Calculated properties

an isolated pair of neutral Sr and In atoms, lowest electronic state found | scalar-relativistic r2SCAN | highest occupied orbital energy (0.3 Å apart) -4.11 eV | highest occupied orbital energy (0.35 Å apart) -3.46 eV | highest occupied orbital energy (0.4 Å apart) -3.30 eV | highest occupied orbital energy (0.45 Å apart) -3.78 eV | highest occupied orbital energy (0.5 Å apart) -3.90 eV | highest occupied orbital energy (0.6 Å apart) -3.28 eV
isolated neutral Al–Mo diatomic system, lowest of the calculated electronic states | scalar-relativistic r2SCAN | highest occupied orbital energy (1.8 Å apart) -3.92 eV | highest occupied orbital energy (2 Å apart) -4.30 eV | highest occupied orbital energy (2.2 Å apart) -3.89 eV | highest occupied orbital energy (2.4 Å apart) -3.63 eV
isolated neutral Kr–I diatomic system, lowest of the calculated electronic states | scalar-relativistic r2SCAN | highest occupied orbital energy (0.3 Å apart) -3.84 eV | highest occupied orbital energy (0.35 Å apart) -2.92 eV | highest occupied orbital energy (0.4 Å apart) -2.76 eV | highest occupied orbital energy (0.45 Å apart) -3.35 eV | highest occupied orbital energy (0.5 Å apart) -3.82 eV | highest occupied orbital energy (0.6 Å apart) -3.61 eV
an isolated pair of neutral He and Sb atoms, lowest electronic state found | scalar-relativistic r2SCAN | highest occupied orbital energy (0.1 Å apart) -6.69 eV | highest occupied orbital energy (0.125 Å apart) -6.65 eV | highest occupied orbital energy (0.15 Å apart) -6.64 eV | highest occupied orbital energy (0.2 Å apart) -6.53 eV | highest occupied orbital energy (0.25 Å apart) -6.24 eV | highest occupied orbital energy (0.3 Å apart) -6.08 eV